First-principles data

Crystal & System & Theory & Result \\
\hline
Si(100)-(2×1), with one Cl on each dimer atom & recoil ejection of Cl from the surface, kick along the outward normal to the Cl atom, which has 1 Cl-Si bond to the surface and is outermost, 1.18 nm² cell at 0 K, one trajectory after a recoil of 5.107 eV & r2SCAN molecular dynamics & force pulling the Cl atom back toward the surface at 10.14 fs 2.73 eV/Å; force pulling the Cl atom back toward the surface at 22.52 fs 2.41 eV/Å; force pulling the Cl atom back toward the surface at 38.04 fs 1.89 eV/Å; force pulling the Cl atom back toward the surface at 58.66 fs 1.01 eV/Å; force pulling the Cl atom back toward the surface at 82.51 fs 0.36 eV/Å \\
Cl-modified W(110) (1.2 Cl nm⁻² added to the bare surface) & recoil ejection of Cl from the surface, outermost Cl atom with 3 Cl-W bonds to the surface, 4.43 eV recoil along the outward surface normal, 0.85 nm² cell, 0 K, single trajectory & r2SCAN molecular dynamics & force pulling the Cl atom back toward the surface at 10.55 fs 1.98 eV/Å; force pulling the Cl atom back toward the surface at 23.26 fs 1.93 eV/Å; force pulling the Cl atom back toward the surface at 38.57 fs 1.48 eV/Å; force pulling the Cl atom back toward the surface at 54.12 fs 1.06 eV/Å; force pulling the Cl atom back toward the surface at 77.09 fs 0.60 eV/Å; force pulling the Cl atom back toward the surface at 103.72 fs 0.25 eV/Å \\